First-principles data

Within r²SCAN+rVV10, the (11-20) surface of Bi2Nb3Te5 (R3m) is found to have an electron work function of 4.37 eV.
GaAlSb2 (R3m) was studied in r²SCAN+rVV10, where its largest eigenvalue of κ_lat (r2SCAN, phonon BTE, T = 300 K) equals 41.18 W m⁻¹ K⁻¹.
intermetallic Na7SrMgPd (P4mm) was studied in r²SCAN, for the best-conducting or the mean polarisation, where its lowest plasmon energy (best-conducting or mean polarization) equals 6.41 eV.
Within r2SCAN, MoRe3Os4 (Pmm2) is found to have a ΔH_f of -0.06 eV atom⁻¹.
Within r²SCAN+rVV10, sodium bismuth selenide (Na3BiSe3) (R3c) is found to have a G of 15 GPa and a Young's modulus of 38 GPa.
Within r2SCAN, cobalt gallium germanide (Co2GaGe2) (P-3m1) is found to have a G of 65 GPa and a Young's modulus of 171 GPa.
SrHf3C2N2 (R-3m) was studied in r2SCAN, where its magnetization M equals 0.00 Bohr magnetons per atom.
V3SbO10 (Pc) was studied in HSE06, where its calculated direct band gap equals 3.10 eV.
Within Boltzmann equation in PET-MAD, on a structure that the potential relaxed and DFT didn't, potassium aluminum oxide (K4Al2O5) (P21/c) (temperature: 300) is found to have a phonon ⟨Γ/ω⟩ at room temperature (MLIP, BTE) of 9.94 %.
sodium magnesium hydride (NaMgH3) (Pnma) (wavelength: 193, thickness: 2000, diameter: 80, bias: 5, gap: HSE06, bands: semilocal) was studied in a photodiode's simulation (drift-diffusion, with HSE06's gap and AMSET on r²SCAN's bands), where its PD bandwidth equals 5.47 GHz, its quantum efficiency under 193 nm illumination equals 100 %, its efficiency-bandwidth product equals 5.47 GHz and its saturation current density J_sat equals 441.2 A/cm².
CaSi3F (P-3m1) was studied in r2SCAN, where its ΔH_f equals -1.37 eV atom⁻¹.
MgTiN2 (I-42d) was studied in r2SCAN, where its density equals 3.33 g/cm3, its energy above the convex hull of competing phases equals 123 meV/atom and its E_coh equals 5.44 eV atom⁻¹.
intermetallic Mn3Ni2Rh (P-3m1) was studied in r2SCAN, where its bulk modulus K equals 173 GPa.
Within r2SCAN, Al6O3(PO4)4 (C2) is found to have a bulk modulus K of 46 GPa.
Ga2Al3Ge10P5 (Pmm2) was studied in r2SCAN, where its bulk modulus K equals 79 GPa.
intermetallic AcZn2 (Imma) was studied in r2SCAN, where its ΔH_f equals -0.33 eV atom⁻¹.
Within PBEsol, scandium tungsten carbide (ScW2C3) (P63/mmc) is found to have a density of 11.36 g/cm3, an energy above the convex hull of competing phases of 235 meV/atom and a N(E_F) of 0.42 per eV per atom.
intermetallic KBaBi (F-43m) (temperature: 300) was studied in r2SCAN, where its largest eigenvalue of κ_lat (r2SCAN, phonon BTE, T = 300 K) equals 2.69 W m⁻¹ K⁻¹, its κ_L (avg., isotopically pure, 300 K, r2SCAN-BTE) equals 2.70 W m⁻¹ K⁻¹, its four-phonon contribution to the total scattering rate of heat-carrying phonons at room temperature (BTE, r2SCAN) equals 9.3 %, its r2SCAN BTE mean free path Λ_50 at 50% thermal conductivity accumulation at room temperature equals 50.9 nm, its a-axis lattice thermal conductivity at room temperature (r2SCAN, phonon BTE) equals 2.69 W m⁻¹ K⁻¹ and its component of the lattice thermal conductivity tensor along b at room temperature (DFT-r2SCAN, BTE) equals 2.69 W m⁻¹ K⁻¹.
Au2HgAsP (Cmc21) was studied in r2SCAN, where its electronic part of the relative permittivity at the r²SCAN level equals 21.61.
BiIrS (P213) (temperature: 600, bands: hse06, carriers: holes, doping: 19) was studied in AMSET without the carriers' screening of phonons (r²SCAN's bands fitted to HSE06's, with spin-orbit coupling), where its μ_p at 600 K from AMSET equals 87 cm2/V·s, its AMSET hole mobility along the second-best axis at 600 K equals 87 cm2/V·s, its polar optical phonon (POP) fraction of intrinsic hole scattering at 600 K equals 93 %, its hole POP scattering rate at 600 K (undoped crystal) equals 41.4 per ps, its AMSET-calculated mobility at 600 K for a hole concentration of 10¹⁹ cm⁻³ equals 76 cm2/V·s and its AMSET electrical conductivity at 600 K for a hole concentration of 10¹⁹ cm⁻³ equals 121 S/cm.
A (0 0 1)-oriented surface of calcium bismuth oxide (CaBi2O4) (P-1) was studied in r2SCAN, where its ionization potential (IP) equals 4.76 eV.
molybdenum aluminum germanide (Mo2AlGe3) (C2) was studied in r2SCAN, where its density equals 8.07 g/cm3, its energy above the convex hull of competing phases equals 44 meV/atom, its E_coh equals 4.58 eV atom⁻¹ and its N(E_F) equals 0.52 per eV per atom.
nickel manganese nitride (NiMn4N5) (R-3m) was studied in r2SCAN, where its calculated energy gap equals 0.00 eV.
Within r2SCAN, Al3(As4O6)(AsO4)3 (P-43n) (window: 120 400) is found to have a wavenumber of the most intense Raman band in the 120–400 cm⁻¹ region of 360 cm-1, a dS/dΩ of the strongest Raman line within 120–400 cm⁻¹ of 115.6 10⁻⁹ per cm and steradian, a differential Raman cross-section per unit volume summed over all non-LO lines between 120 and 400 cm⁻¹ of 275.7 10⁻⁹ per cm and steradian, a peak area of the strongest Raman mode in the 120–400 cm⁻¹ region normalized to the area of the entire spectrum of 26 % and a frequency of the highest optical mode at q = 0 neglecting LO–TO splitting of 1080 cm-1.